Relaxed structures from a DFT study of a Si vacancy near the interface of SiO2 on relaxed Si0.5Ge0.5(001)

They can include metastable forms and reference structures, such as a clean host or a free molecule. Learned potentials proposed many of the starting structures, and made any amorphous part.

A periodic cell (Ge47H4O72Si88, charge -4), relaxed in r2SCAN:
211
Lattice="11.1006 0 0 0 11.1006 0 0.0499 0.6202 30.3851" pbc="T T T"
O 10.412 5.529 0.101
O 10.973 0.377 0.312
O 5.38 9.188 0.402
O 3.523 10.975 0.445
Ge 1.688 7.341 0.542
Ge 6.639 1.18 0.567
Si 4.703 4.787 0.739
Si 0.969 1.487 0.844
Si 6.609 6.313 0.766
Si 9.942 10.305 0.849
Si 9.517 4.444 0.939
Si 5.851 8.311 1.736
Si 2.721 0.337 1.861
Si 2.865 5.746 1.913
Ge 5.612 2.938 1.974
Ge 0.103 8.591 1.982
Si 8.24 0.175 2.084
Ge 10.969 3.044 2.15
Si 8.183 5.643 2.349
Si 1.467 4.389 3.342
Ge 4.265 7.176 3.266
Si 6.977 9.739 3.318
Si 1.554 9.917 3.344
Ge 4.129 1.581 3.359
Ge 9.729 7.168 3.387
Ge 9.588 1.576 3.524
Si 6.937 4.163 3.608
Si 2.899 8.556 4.735
Ge 5.568 11.177 4.708
Ge 0.071 0.158 4.754
Si 2.788 3.02 4.764
Ge 5.482 5.629 4.823
Ge 0.039 5.721 4.764
Si 8.372 8.523 4.798
Si 8.282 2.886 5.01
Ge 6.995 7.06 6.135
Ge 1.479 7.156 6.114
Ge 1.498 1.557 6.169
Si 9.718 4.344 6.192
Si 4.151 9.923 6.176
Si 9.747 9.892 6.156
Ge 6.826 1.509 6.307
Si 4.149 4.247 6.274
Ge 0.07 2.995 7.531
Si 2.768 5.695 7.511
Ge 5.607 8.545 7.495
Ge 0.083 8.567 7.548
Si 8.34 11.209 7.525
Si 8.305 5.646 7.567
Ge 3.113 0.427 7.733
Ge 5.123 2.594 7.93
Si 6.886 4.207 8.832
Ge 9.72 1.554 8.886
Ge 4.166 7.116 8.869
Ge 9.7 7.108 8.877
Si 6.973 9.905 8.945
Si 1.544 9.969 8.856
Si 1.475 4.335 8.955
Ge 5.424 0.352 10.001
Si 3.011 2.911 10.04
Ge 5.576 5.668 10.243
Si 8.339 2.969 10.255
Ge 11.106 5.686 10.268
Si 8.345 8.531 10.255
Si 2.836 8.559 10.265
Ge 0.092 11.27 10.277
Ge 6.965 1.52 11.599
Ge 1.572 1.68 11.567
Si 4.101 4.324 11.591
Ge 1.466 7.091 11.628
Ge 6.972 7.114 11.637
Si 9.713 9.903 11.607
Si 4.269 9.96 11.555
Si 9.708 4.306 11.655
Si 2.881 11.283 12.945
Ge 0.085 2.998 13.049
Ge 5.611 3.058 12.969
Si 8.326 5.678 13.002
Ge 5.55 8.547 13.029
Ge 11.102 8.506 12.954
Si 8.374 11.264 13.014
Si 2.803 5.655 13.05
Si 1.428 9.916 14.222
Ge 4.274 1.606 14.369
Ge 9.732 1.591 14.417
Ge 9.726 7.029 14.374
Ge 4.093 7.12 14.429
Si 7.047 9.858 14.381
Si 1.47 4.331 14.524
Si 6.935 4.445 14.461
Si 2.645 8.544 15.698
Ge 0.107 11.24 15.739
Si 8.326 3.037 15.754
Si 8.403 8.482 15.754
Ge 5.73 11.262 15.776
Si 2.838 2.881 15.871
Ge 0.078 5.767 15.928
Ge 5.528 5.856 15.927
Ge 3.767 10.274 16.842
Si 10.219 9.429 16.925
Si 2.028 0.86 16.953
Si 7.147 1.577 17.122
Si 0.854 7.776 17.065
Si 4.239 4.274 17.213
Si 6.966 7.328 17.24
Ge 9.817 4.184 17.269
H 10.796 3.131 17.815
O 8.362 0.961 18.102
O 7.629 6.242 18.267
O 6.39 8.476 18.316
H 3.943 9.895 18.312
Si 5.512 2.653 18.371
O 3.312 5.067 18.392
O 9.828 9.869 18.493
O 1.842 0.758 18.64
O 1.073 7.666 18.741
O 4.356 1.572 18.84
Si 8.815 5.464 19.028
Si 8.931 11.016 19.178
Si 2.912 1.554 19.546
O 0.895 5.191 19.547
Si 2.38 4.583 19.614
O 9.845 6.601 19.611
O 2.243 3.004 19.688
O 6.169 3.126 19.799
Si 0.344 6.692 19.795
Si 6.578 9.104 19.782
O 7.629 10.324 19.873
O 9.861 0.679 20.305
O 8.129 4.782 20.362
O 5.143 9.638 20.363
Si 6.689 4.222 20.832
O 5.571 5.393 20.924
O 7.08 7.975 20.867
O 3.181 1.014 21.045
O 2.974 5.02 21.057
O 3.905 7.432 21.109
O 0.675 7.142 21.323
Si 4.195 5.91 21.569
Si 4.343 8.915 21.572
Si 10.427 11.407 21.773
O 9.933 9.892 22.015
O 3.043 9.73 22.058
O 0.927 11.407 22.052
Si 2.53 11.263 22.23
O 6.835 3.486 22.264
Si 6.853 7.956 22.465
O 5.436 8.708 22.78
O 9.772 1.284 22.878
Si 0.538 6.891 22.901
O 6.86 6.448 23.032
O 4.206 5.799 23.189
O 11.002 5.453 23.279
O 8.019 8.687 23.269
Si 9.553 9.108 23.359
O 1.959 7.048 23.642
O 10.622 7.942 23.567
O 3.065 0.659 23.679
Si 6.516 3.064 23.78
O 5.115 2.284 23.919
Si 9.234 1.975 24.229
O 9.729 3.486 24.219
O 7.622 1.988 24.26
Si 3.208 6.325 24.355
Si 10.09 5.003 24.539
Si 7.149 5.927 24.541
Si 4.018 1.428 24.744
O 6.554 4.422 24.682
O 8.75 5.888 24.708
O 9.596 10.025 24.651
O 2.75 5.062 25.235
O 3.939 7.408 25.298
O 3.096 2.491 25.526
O 9.76 1.272 25.587
O 6.51 6.986 25.593
O 4.707 11.544 25.842
O 10.901 5.112 25.919
Si 10.144 10.833 25.899
O 0.652 10.681 26.013
Si 3.163 3.909 26.285
Si 5.177 7.582 26.333
O 5.25 9.144 26.755
O 4.612 4.189 26.927
Si 4.504 10.548 27.134
O 9.474 10.241 27.24
O 2.906 10.31 27.269
Si 1.439 10.935 27.419
O 2.155 3.878 27.514
Si 10.622 5.06 27.514
O 1.381 1.413 27.686
O 4.952 6.689 27.654
O 9.112 5.555 27.818
O 10.815 3.53 28.055
Si 5.17 5.14 28.122
O 6.725 4.721 28.218
O 0.587 6.068 28.198
Si 1.186 2.879 28.321
O 5.008 11.156 28.548
Si 10.165 9.702 28.616
O 0.627 10.178 28.583
O 10.222 8.106 28.74
Si 7.983 5.398 28.98
Si 0.182 7.057 29.441
O 4.427 4.954 29.532
O 7.437 6.789 29.634
H 7.381 2.283 29.678
O 9.341 10.34 29.828
O 1.587 2.851 29.863
O 8.586 4.426 30.135
Si 5.054 11.278 30.222
H 2.742 8.946 30.327

A periodic cell (Ge47H4O72Si88, charge -4), relaxed in r2SCAN:
211
Lattice="11.1006 0 0 0 11.1006 0 0.0499 0.6202 30.3851" pbc="T T T"
O 10.438 5.517 0.098
O 10.955 0.375 0.321
O 5.37 9.179 0.401
O 3.517 10.964 0.424
Ge 1.699 7.34 0.528
Ge 6.638 1.17 0.561
Si 4.712 4.795 0.742
Si 0.968 1.473 0.835
Si 6.623 6.317 0.774
Si 9.531 4.446 0.936
Si 9.936 10.29 0.852
Si 5.845 8.315 1.739
Si 2.719 0.316 1.844
Si 2.869 5.752 1.912
Ge 5.621 2.937 1.965
Ge 0.106 8.579 1.973
Si 8.233 0.166 2.086
Ge 10.988 3.044 2.141
Si 8.209 5.656 2.346
Ge 4.122 1.574 3.325
Si 1.471 4.4 3.344
Ge 4.254 7.189 3.271
Si 6.969 9.739 3.331
Si 1.549 9.904 3.341
Ge 9.738 7.179 3.405
Ge 9.611 1.568 3.5
Si 6.951 4.172 3.587
Si 2.792 3.004 4.737
Ge 5.52 11.164 4.699
Ge 0.045 0.125 4.754
Ge 0.064 5.739 4.78
Ge 5.53 5.675 4.796
Si 2.866 8.536 4.751
Si 8.361 8.53 4.81
Si 8.337 2.92 4.967
Ge 1.455 1.573 6.137
Ge 6.928 1.458 6.193
Si 4.103 4.346 6.19
Si 9.748 4.356 6.198
Ge 1.486 7.141 6.182
Ge 6.985 7.102 6.173
Si 4.155 9.872 6.195
Si 9.732 9.868 6.186
Ge 5.538 2.946 7.55
Ge 0.054 2.98 7.563
Si 2.846 5.746 7.61
Si 8.368 5.705 7.564
Ge 5.501 8.447 7.6
Ge 0.115 8.605 7.612
Si 2.725 11.193 7.566
Si 8.334 11.195 7.569
Ge 4.129 1.504 8.93
Ge 9.713 1.536 8.918
Si 6.992 4.317 8.924
Si 1.444 4.367 8.94
Ge 9.761 7.111 8.935
Si 6.944 9.853 8.931
Si 1.644 9.752 9.119
Ge 3.927 7.297 9.179
Ge 5.516 5.707 10.223
Si 2.801 2.973 10.293
Si 8.365 2.956 10.298
Si 8.328 8.507 10.284
Ge 0.073 11.204 10.258
Ge 0.117 5.763 10.386
Ge 5.475 11.131 10.366
Ge 1.788 7.361 11.401
Si 3.879 9.597 11.423
Si 9.711 9.865 11.636
Ge 6.977 1.533 11.657
Ge 1.46 1.556 11.695
Si 4.159 4.339 11.67
Si 9.732 4.329 11.658
Ge 6.941 7.089 11.665
Ge 0.063 8.426 12.878
Si 2.892 11.164 12.942
Ge 5.598 3.019 13.043
Si 2.733 5.689 12.996
Si 8.327 5.667 13.011
Ge 5.469 8.551 12.986
Si 8.364 11.217 13.037
Ge 0.05 3.001 13.091
Si 1.384 9.873 14.223
Ge 4.235 1.542 14.386
Ge 9.714 1.562 14.435
Ge 9.743 7.029 14.352
Ge 4.085 7.071 14.406
Si 7.006 9.802 14.373
Si 1.489 4.328 14.52
Si 6.94 4.434 14.479
Si 8.393 8.45 15.745
Si 2.63 8.5 15.679
Si 8.318 3.012 15.769
Ge 0.09 11.204 15.75
Ge 5.713 11.215 15.782
Si 2.821 2.856 15.881
Ge 0.07 5.746 15.913
Ge 5.511 5.837 15.935
Ge 3.742 10.229 16.842
Si 10.201 9.392 16.93
Si 2.013 0.832 16.959
Si 7.13 1.54 17.12
Si 0.848 7.747 17.06
Si 4.218 4.253 17.216
Si 6.955 7.311 17.238
Ge 9.814 4.168 17.269
H 10.786 3.113 17.825
O 8.348 0.934 18.106
O 7.616 6.229 18.274
O 6.376 8.459 18.317
H 3.915 9.849 18.313
Si 5.497 2.63 18.36
O 3.306 5.049 18.411
O 9.809 9.833 18.501
O 1.832 0.73 18.649
O 1.068 7.635 18.739
O 4.348 1.546 18.844
Si 8.805 5.448 19.024
Si 8.918 10.988 19.178
Si 2.904 1.529 19.548
Si 2.369 4.558 19.624
O 0.882 5.162 19.561
O 9.836 6.581 19.615
O 2.236 2.979 19.7
O 6.164 3.107 19.785
Si 0.336 6.668 19.793
Si 6.564 9.086 19.781
O 7.616 10.304 19.884
O 9.85 0.653 20.305
O 8.121 4.764 20.36
O 5.13 9.62 20.368
Si 6.681 4.201 20.821
O 5.559 5.368 20.925
O 7.065 7.954 20.866
O 3.178 0.989 21.049
O 2.959 4.996 21.071
O 3.893 7.411 21.108
O 0.667 7.126 21.322
Si 4.185 5.888 21.567
Si 4.33 8.893 21.573
Si 10.419 11.385 21.77
O 9.928 9.869 22.02
O 3.032 9.706 22.068
O 0.918 11.388 22.054
Si 2.52 11.241 22.23
O 6.829 3.463 22.256
Si 6.84 7.936 22.462
O 5.423 8.684 22.784
O 9.764 1.261 22.879
Si 0.524 6.868 22.896
O 6.852 6.427 23.029
O 4.201 5.788 23.191
O 10.987 5.429 23.271
O 8.005 8.668 23.268
Si 9.541 9.082 23.359
O 1.942 7.023 23.647
O 10.606 7.914 23.569
O 3.049 0.64 23.684
Si 6.507 3.043 23.769
O 5.106 2.262 23.908
Si 9.224 1.953 24.226
O 9.724 3.463 24.23
O 7.612 1.97 24.259
Si 3.199 6.308 24.352
Si 10.078 4.984 24.533
Si 7.134 5.904 24.535
Si 4.012 1.409 24.737
O 6.538 4.399 24.676
O 8.735 5.861 24.711
O 9.582 9.992 24.658
O 2.754 5.041 25.236
O 3.921 7.393 25.302
O 3.103 2.47 25.537
O 9.748 1.247 25.585
O 6.495 6.961 25.591
O 4.707 11.524 25.833
O 10.893 5.107 25.912
Si 10.133 10.81 25.895
O 0.641 10.655 26.014
Si 3.166 3.892 26.287
Si 5.165 7.565 26.327
O 5.24 9.127 26.753
O 4.61 4.175 26.942
Si 4.5 10.535 27.125
O 9.466 10.227 27.245
O 2.901 10.312 27.276
Si 1.429 10.926 27.414
O 2.152 3.866 27.513
Si 10.618 5.06 27.505
O 1.353 1.405 27.673
O 4.943 6.681 27.658
O 9.111 5.56 27.823
O 10.808 3.532 28.057
Si 5.165 5.135 28.127
O 6.722 4.724 28.234
O 0.59 6.068 28.184
Si 1.175 2.87 28.311
O 5.014 11.142 28.539
Si 10.16 9.695 28.618
O 0.622 10.174 28.588
O 10.222 8.1 28.751
Si 7.984 5.404 28.984
Si 0.193 7.051 29.431
O 4.426 4.956 29.542
O 7.443 6.797 29.641
H 7.392 2.275 29.679
O 9.333 10.331 29.832
O 1.58 2.832 29.853
O 8.587 4.433 30.141
Si 5.051 11.267 30.207
H 2.755 8.944 30.316

A periodic cell (Ge47H4O72Si88, charge -3, net moment 1 μB), relaxed in r2SCAN:
211
Lattice="11.1006 0 0 0 11.1006 0 0.0499 0.6202 30.3851" pbc="T T T"
O 10.434 5.529 0.087
O 10.962 0.382 0.311
O 5.377 9.196 0.411
O 3.525 10.98 0.435
Ge 1.691 7.351 0.511
Ge 6.648 1.179 0.551
Si 4.708 4.798 0.724
Si 0.968 1.486 0.828
Si 6.621 6.322 0.752
Si 9.936 10.304 0.839
Si 9.529 4.452 0.917
Si 5.864 8.321 1.733
Si 2.72 0.337 1.846
Ge 5.625 2.946 1.947
Si 2.863 5.756 1.885
Ge 0.108 8.595 1.959
Si 8.244 0.185 2.082
Ge 10.978 3.053 2.131
Si 8.204 5.661 2.328
Ge 4.254 7.194 3.243
Ge 4.13 1.604 3.322
Si 1.472 4.404 3.321
Si 6.981 9.759 3.326
Si 1.547 9.915 3.329
Ge 9.735 7.187 3.378
Ge 9.626 1.573 3.508
Si 6.952 4.179 3.571
Si 2.755 2.991 4.734
Ge 0.055 5.738 4.748
Si 2.903 8.574 4.728
Ge 5.488 11.157 4.703
Ge 0.129 0.191 4.771
Ge 5.517 5.684 4.767
Si 8.389 8.555 4.798
Si 8.324 2.916 4.958
Ge 6.99 7.107 6.125
Ge 1.476 7.175 6.114
Ge 1.706 1.418 6.246
Ge 6.894 1.475 6.189
Si 4.125 4.313 6.155
Si 9.76 4.338 6.172
Si 9.786 9.905 6.152
Si 3.996 10.018 6.214
Ge 0.129 2.92 7.483
Si 2.776 5.702 7.506
Si 8.349 5.687 7.541
Ge 5.522 8.596 7.473
Si 8.358 11.218 7.52
Ge 5.424 2.857 7.605
Ge 0.15 8.631 7.589
Ge 3.766 1.241 8.642
Si 1.725 10.09 8.759
Ge 9.756 1.54 8.88
Si 1.447 4.325 8.911
Si 6.963 4.277 8.852
Ge 4.15 7.128 8.878
Ge 9.735 7.142 8.857
Si 6.969 9.89 8.901
Si 2.851 2.927 10.204
Si 8.365 2.95 10.244
Ge 5.564 5.674 10.237
Si 8.334 8.523 10.249
Si 2.771 8.552 10.247
Ge 0.113 11.194 10.23
Ge 5.491 11.301 10.185
Ge 11.103 5.681 10.262
Ge 6.982 1.549 11.629
Ge 1.46 1.601 11.646
Si 4.137 4.315 11.622
Ge 1.459 7.072 11.635
Ge 6.968 7.103 11.636
Si 4.191 9.872 11.62
Si 9.708 9.891 11.597
Si 9.702 4.303 11.654
Ge 5.607 3.039 13.015
Si 8.318 5.668 13.004
Ge 11.08 8.481 12.952
Si 8.363 11.235 13.014
Si 2.85 11.257 12.988
Ge 0.042 2.993 13.082
Si 2.778 5.625 13.053
Ge 5.544 8.505 13.055
Si 1.397 9.882 14.241
Ge 4.26 1.579 14.394
Ge 9.704 1.567 14.434
Ge 9.714 7.011 14.382
Ge 4.074 7.082 14.436
Si 7.032 9.839 14.392
Si 1.46 4.306 14.544
Si 6.936 4.438 14.479
Si 2.626 8.514 15.704
Si 8.318 3.022 15.773
Si 8.391 8.462 15.757
Ge 0.087 11.216 15.752
Ge 5.715 11.235 15.793
Si 2.826 2.856 15.887
Ge 0.063 5.745 15.936
Ge 5.514 5.837 15.939
Si 10.201 9.406 16.937
Ge 3.747 10.246 16.851
Si 2.012 0.835 16.965
Si 7.134 1.556 17.132
Si 0.839 7.754 17.073
Si 4.223 4.257 17.225
Si 6.954 7.314 17.247
Ge 9.812 4.163 17.287
H 10.793 3.104 17.816
O 8.357 0.936 18.091
O 7.621 6.214 18.251
O 6.38 8.46 18.315
H 3.925 9.864 18.317
Si 5.5 2.635 18.383
O 3.288 5.056 18.386
O 9.809 9.844 18.499
O 1.83 0.739 18.645
O 1.063 7.65 18.739
O 4.338 1.556 18.838
Si 8.804 5.453 19.036
Si 8.919 10.999 19.184
O 0.877 5.181 19.55
Si 2.896 1.542 19.554
Si 2.362 4.572 19.618
O 9.832 6.596 19.601
O 2.226 2.992 19.674
O 6.169 3.108 19.798
Si 0.331 6.684 19.802
Si 6.564 9.091 19.786
O 7.608 10.317 19.867
O 9.852 0.667 20.298
O 8.117 4.771 20.361
O 5.125 9.622 20.356
Si 6.678 4.208 20.838
O 5.555 5.373 20.912
O 7.072 7.962 20.863
O 3.169 1.006 21.049
O 2.962 5.007 21.054
O 3.896 7.418 21.107
O 0.659 7.147 21.321
Si 4.185 5.896 21.569
Si 4.331 8.901 21.574
Si 10.415 11.398 21.772
O 9.908 9.886 22.01
O 0.915 11.39 22.046
O 3.033 9.719 22.056
Si 2.517 11.251 22.235
O 6.828 3.474 22.265
Si 6.845 7.94 22.465
O 5.431 8.698 22.775
O 9.764 1.284 22.868
Si 0.53 6.896 22.903
O 6.844 6.429 23.023
O 4.199 5.784 23.187
O 10.985 5.46 23.268
O 8.016 8.659 23.269
Si 9.543 9.105 23.361
O 1.958 7.041 23.63
O 10.63 7.958 23.576
O 3.052 0.649 23.68
Si 6.509 3.051 23.784
O 5.106 2.275 23.913
Si 9.227 1.973 24.221
O 9.71 3.488 24.197
O 7.615 1.974 24.261
Si 3.202 6.318 24.351
Si 10.076 5.001 24.527
Si 7.138 5.918 24.537
O 9.571 10.037 24.643
Si 4.008 1.422 24.741
O 6.549 4.411 24.682
O 8.739 5.889 24.703
O 2.742 5.059 25.233
O 3.93 7.406 25.289
O 3.089 2.487 25.522
O 9.768 1.28 25.578
O 6.5 6.98 25.584
O 4.7 11.54 25.839
O 10.893 5.102 25.903
Si 10.136 10.837 25.89
O 0.642 10.668 26.006
Si 3.158 3.905 26.279
Si 5.168 7.58 26.323
O 5.241 9.141 26.75
O 4.608 4.185 26.922
Si 4.497 10.544 27.128
O 9.462 10.249 27.233
O 2.898 10.314 27.272
Si 1.429 10.934 27.41
O 2.151 3.878 27.51
Si 10.619 5.064 27.498
O 4.944 6.688 27.647
O 1.361 1.413 27.673
O 9.111 5.565 27.807
O 10.81 3.539 28.055
Si 5.166 5.141 28.11
O 6.722 4.727 28.213
O 0.586 6.08 28.171
Si 1.177 2.879 28.308
O 5.009 11.149 28.543
Si 10.153 9.709 28.606
O 0.616 10.182 28.58
O 10.212 8.112 28.738
Si 7.982 5.407 28.965
Si 0.183 7.064 29.415
O 4.428 4.959 29.525
O 7.441 6.8 29.623
H 7.402 2.282 29.669
O 9.329 10.345 29.822
O 1.584 2.846 29.851
O 8.585 4.439 30.126
Si 5.055 11.28 30.208
H 2.743 8.966 30.31

A periodic cell (Ge47H4O72Si88, charge -3, net moment 1 μB), relaxed in r2SCAN:
211
Lattice="11.1006 0 0 0 11.1006 0 0.0499 0.6202 30.3851" pbc="T T T"
O 10.437 5.518 0.102
O 10.963 0.367 0.314
O 5.375 9.175 0.402
O 3.524 10.955 0.432
Ge 1.694 7.328 0.515
Ge 6.643 1.164 0.553
Si 4.707 4.786 0.73
Si 0.972 1.47 0.824
Si 6.623 6.305 0.763
Si 9.941 10.284 0.835
Si 9.529 4.441 0.926
Si 5.853 8.307 1.731
Si 2.719 0.313 1.84
Si 2.865 5.744 1.904
Ge 5.625 2.932 1.952
Ge 0.106 8.57 1.959
Si 8.241 0.164 2.074
Ge 10.985 3.035 2.129
Si 8.205 5.647 2.338
Ge 4.127 1.574 3.313
Si 1.465 4.389 3.331
Ge 4.25 7.186 3.26
Si 6.981 9.739 3.321
Si 1.543 9.899 3.329
Ge 9.731 7.174 3.388
Ge 9.608 1.568 3.492
Si 6.945 4.169 3.579
Ge 0.045 0.122 4.742
Si 2.794 2.996 4.727
Si 2.865 8.533 4.735
Ge 5.538 11.172 4.677
Ge 0.047 5.723 4.754
Ge 5.527 5.676 4.783
Si 8.363 8.523 4.803
Si 8.334 2.919 4.958
Ge 1.444 1.575 6.126
Ge 1.474 7.12 6.14
Ge 6.938 1.457 6.192
Si 4.109 4.336 6.175
Si 9.742 4.35 6.193
Ge 6.984 7.095 6.167
Si 4.175 9.876 6.157
Si 9.733 9.87 6.176
Ge 5.542 2.949 7.546
Si 2.78 11.226 7.522
Ge 0.051 2.974 7.561
Si 2.812 5.72 7.571
Si 8.365 5.704 7.562
Ge 5.504 8.465 7.583
Ge 0.093 8.555 7.576
Si 8.339 11.188 7.571
Ge 4.145 1.516 8.941
Ge 9.724 1.526 8.921
Si 6.968 4.342 8.921
Si 1.431 4.36 8.941
Ge 9.755 7.097 8.947
Si 6.942 9.857 8.936
Si 1.626 9.779 8.99
Ge 3.863 7.316 9.082
Ge 5.468 5.758 10.244
Si 2.8 2.978 10.292
Si 8.36 2.966 10.305
Si 8.328 8.51 10.283
Ge 0.107 11.183 10.292
Ge 0.113 5.751 10.398
Ge 5.493 11.15 10.379
Ge 1.78 7.31 11.446
Si 3.911 9.665 11.489
Si 9.718 9.85 11.644
Ge 6.988 1.544 11.667
Ge 1.476 1.565 11.713
Si 4.146 4.345 11.681
Si 9.724 4.329 11.665
Ge 6.933 7.11 11.671
Ge 0.07 8.422 12.897
Ge 5.606 3.031 13.048
Si 2.727 5.672 13.033
Si 8.318 5.673 13.013
Ge 5.468 8.556 13.013
Si 2.902 11.198 12.992
Si 8.374 11.222 13.041
Ge 0.042 3 13.1
Si 1.39 9.877 14.238
Ge 4.246 1.569 14.414
Ge 9.715 1.562 14.45
Ge 9.738 7.027 14.359
Ge 4.081 7.07 14.425
Si 7.01 9.817 14.381
Si 1.476 4.32 14.545
Si 6.942 4.443 14.49
Si 2.631 8.504 15.695
Si 8.391 8.454 15.745
Si 8.32 3.018 15.778
Ge 0.091 11.204 15.76
Ge 5.718 11.227 15.794
Si 2.821 2.862 15.903
Ge 0.058 5.745 15.927
Ge 5.514 5.839 15.947
Si 10.196 9.395 16.935
Ge 3.749 10.233 16.85
Si 2.016 0.831 16.969
Si 7.134 1.548 17.134
Si 0.844 7.749 17.07
Si 4.22 4.26 17.234
Si 6.959 7.315 17.248
Ge 9.814 4.166 17.287
H 10.793 3.108 17.821
O 8.355 0.934 18.101
O 7.626 6.225 18.266
O 6.386 8.462 18.32
H 3.929 9.854 18.319
Si 5.497 2.632 18.379
O 3.306 5.064 18.413
O 9.798 9.829 18.5
O 1.834 0.728 18.653
O 1.063 7.64 18.741
O 4.347 1.544 18.845
Si 8.806 5.45 19.038
Si 8.917 10.99 19.184
Si 2.903 1.532 19.555
Si 2.37 4.564 19.628
O 0.884 5.169 19.56
O 9.837 6.584 19.62
O 2.237 2.985 19.681
O 6.163 3.105 19.801
Si 0.336 6.672 19.803
Si 6.565 9.09 19.79
O 7.61 10.315 19.884
O 9.858 0.652 20.3
O 8.118 4.764 20.365
O 5.126 9.618 20.365
Si 6.68 4.201 20.836
O 5.56 5.37 20.93
O 7.07 7.96 20.872
O 3.169 0.998 21.055
O 2.963 4.992 21.074
O 3.891 7.409 21.109
O 0.672 7.13 21.326
Si 4.185 5.889 21.573
Si 4.327 8.893 21.574
Si 10.415 11.38 21.771
O 9.923 9.863 22.008
O 3.027 9.708 22.061
O 0.913 11.386 22.063
Si 2.515 11.241 22.235
O 6.832 3.466 22.268
Si 6.84 7.941 22.47
O 5.42 8.687 22.784
O 9.745 1.253 22.871
Si 0.53 6.875 22.903
O 6.852 6.431 23.033
O 4.199 5.789 23.195
O 11.001 5.433 23.277
O 8.002 8.674 23.278
Si 9.54 9.085 23.355
O 10.602 7.915 23.569
O 3.052 0.635 23.685
O 1.948 7.038 23.652
Si 6.507 3.045 23.782
O 5.103 2.268 23.916
Si 9.221 1.953 24.22
O 9.721 3.462 24.2
O 7.61 1.969 24.272
Si 3.2 6.315 24.356
Si 10.081 4.977 24.525
Si 7.141 5.906 24.539
O 9.597 10.007 24.644
Si 4.008 1.411 24.738
O 6.54 4.404 24.685
O 8.742 5.861 24.709
O 2.747 5.05 25.239
O 3.929 7.395 25.305
O 3.091 2.472 25.531
O 9.761 1.257 25.58
O 6.505 6.963 25.598
O 4.699 11.528 25.84
O 10.888 5.076 25.912
Si 10.143 10.819 25.887
O 0.65 10.66 26.015
Si 3.157 3.894 26.28
Si 5.173 7.567 26.328
O 5.25 9.129 26.758
O 4.602 4.172 26.938
Si 4.502 10.531 27.124
O 9.47 10.228 27.233
O 2.905 10.298 27.286
Si 1.435 10.918 27.417
O 2.145 3.866 27.509
Si 10.615 5.04 27.502
O 1.369 1.395 27.691
O 4.947 6.681 27.66
O 9.108 5.545 27.822
O 10.807 3.519 28.07
Si 5.159 5.132 28.119
O 6.713 4.712 28.24
O 0.582 6.056 28.18
Si 1.18 2.865 28.311
O 5.016 11.141 28.542
Si 10.159 9.69 28.603
O 0.622 10.161 28.587
O 10.214 8.094 28.746
Si 7.979 5.392 28.977
Si 0.183 7.043 29.418
O 4.416 4.956 29.537
O 7.443 6.788 29.638
H 7.395 2.277 29.676
O 9.333 10.325 29.822
O 1.59 2.836 29.856
O 8.582 4.426 30.141
Si 5.054 11.261 30.201
H 2.757 8.935 30.323
